Computed values

Ti2NbFe3 (P4/mmm, tetragonal) by DFT (r2SCAN) → magnetic moment 0.3 μB/atom
Ba2Cu(OH)6 (P21/c) by r²SCAN+U → magnetic moment 0.0 μB/atom
Mn2CoSn3 (Cmmm, orthorhombic) by DFT (r2SCAN) → magnetic moment 1.3 μB/atom
VNi6Rh2 (C2/m, monoclinic) by DFT (r2SCAN) → magnetic moment 0.4 μB/atom
Mg30CrVO32 (P4/mmm, tetragonal) by r²SCAN+U → magnetic moment 0.0 μB/atom
Ba3YTc2O9 (P63/mmc) by DFT (r2SCAN) → magnetic moment 0.0 μB/atom
Tl4CdPu3O12 (Im-3m, cubic) by DFT (r2SCAN) → magnetic moment 0.3 μB/atom
CrNiRu (P21/m) by DFT (r2SCAN) → magnetic moment 0.0 μB/atom
Ra2FeTaO6 (Fm-3m, cubic) by r²SCAN+U → magnetic moment 0.0 μB/atom
LaY4 (Cmmm, orthorhombic) by DFT (r2SCAN) → magnetic moment 0.0 μB/atom
Mn4CuAl5 (P4/mmm) by DFT (r2SCAN) → magnetic moment 0.0 μB/atom
Sn3MoF9 (Cc, monoclinic) by r²SCAN+U → magnetic moment 0.2 μB/atom
TiV5Au2 (P-4m2, tetragonal) by DFT (r2SCAN) → magnetic moment 0.0 μB/atom
Ti2VAlC (P4/mmm, tetragonal) by DFT (r2SCAN) → magnetic moment 0.0 μB/atom
Zr2Ti3Rh (R-3m, rhombohedral) by DFT (r2SCAN) → magnetic moment 0.0 μB/atom
Rb2YNp3O12 (C2/m, monoclinic) by DFT (r2SCAN) → magnetic moment 0.0 μB/atom